Zr$_{3}$NiO [Cmcm, orthorhombic] / r²SCAN / ρ: 7.22 g cm⁻³ / ΔE vs. competing phases: -25 meV atom⁻¹ / cohesive energy of the solid: 6.30 eV/atom / D(E$_{F}$): 0.63 per eV per atom
Hf$_{3}$TaAl$_{2}$C$_{2}$ [P3m1, trigonal] / r2SCAN+rVV10 / formation energy from the elements: -0.7 eV/atom